{"formula": "RaP2O6", "sg": "No. 162", "xc": "DFT (PBEsol)", "lowest Γ-point phonon frequency excluding acoustic modes (imaginary reported as negative) [cm^-1]": 89.42, "average ε∞": 3.335, "long-wavelength refractive index n∞ averaged over polarisation directions": 1.826, "optical birefringence (extraordinary minus ordinary)": 0.007}
{"formula": "RbNa4AuP2", "sg": "R-3m", "xc": "DFT (PBEsol)", "lowest Γ-point phonon frequency excluding acoustic modes (imaginary reported as negative) [cm^-1]": 46.17}
{"formula": "VAlO4", "sg": "No. 227", "xc": "r2SCAN meta-GGA", "lowest Γ-point phonon frequency excluding acoustic modes (imaginary reported as negative) [cm^-1]": 153.2, "average ε∞": 4.026, "long-wavelength refractive index n∞ averaged over polarisation directions": 2.006, "optical birefringence (extraordinary minus ordinary)": 0.000}
{"formula": "ordered Ga0.6Al0.4Sb", "sg": "No. 160", "xc": "r2SCAN meta-GGA", "lowest Γ-point phonon frequency excluding acoustic modes (imaginary reported as negative) [cm^-1]": 34.67, "average κL at 300 K [W m⁻¹ K⁻¹]": 35.26, "κL (⊥ c, 300 K) [W m⁻¹ K⁻¹]": 37.66, "directionally averaged lattice thermal conductivity at 300 K without isotope scattering [W m⁻¹ K⁻¹]": 36.01}
{"formula": "ZnAg2Hf", "sg": "No. 225", "xc": "HSE06 hybrid DFT", "lowest Γ-point phonon frequency excluding acoustic modes (imaginary reported as negative) [cm^-1]": 113.3}
{"formula": "ordered Hf0.5Zr0.5S1.5Te0.5", "sg": "No. 8", "case": "-1.5% biaxial strain in the (100) plane", "xc": "r2SCAN+D3(BJ)", "lowest Γ-point phonon frequency excluding acoustic modes (imaginary reported as negative) [cm^-1]": 67.35}
{"formula": "ZnSnBi2", "sg": "I-42d", "case": "-0.75% uniaxial strain along [001]", "xc": "r2SCAN meta-GGA", "lowest Γ-point phonon frequency excluding acoustic modes (imaginary reported as negative) [cm^-1]": 30.09}
{"formula": "Ga7P5Sb2", "sg": "No. 160", "xc": "r2SCAN meta-GGA", "lowest Γ-point phonon frequency excluding acoustic modes (imaginary reported as negative) [cm^-1]": 33.54}
{"formula": "rhombohedral BaBiO3", "sg": "R-3", "xc": "DFT (PBEsol)", "lowest Γ-point phonon frequency excluding acoustic modes (imaginary reported as negative) [cm^-1]": -36.61}
{"formula": "alpha-VBiPbO5", "case": "-0.5% uniaxial strain along [001]", "xc": "r2SCAN meta-GGA", "lowest Γ-point phonon frequency excluding acoustic modes (imaginary reported as negative) [cm^-1]": 45.65, "average ε∞": 4.840, "long-wavelength refractive index n∞ averaged over polarisation directions": 2.200}
{"formula": "In3Ta5", "sg": "No. 65", "xc": "PET-OMat-S (machine-learned potential)", "lowest Γ-point phonon frequency excluding acoustic modes (imaginary reported as negative) [cm^-1]": 83.61}
{"formula": "BaS2", "sg": "Immm", "case": "+3.6% biaxial strain in the (010) plane, other dimensions held", "xc": "DFT (PBEsol)", "lowest Γ-point phonon frequency excluding acoustic modes (imaginary reported as negative) [cm^-1]": 88.55}